With DFT-r2SCAN, we obtain for Mn6FeSnN2 (P4/mmm) a net spin moment of 1.73 μB per atom.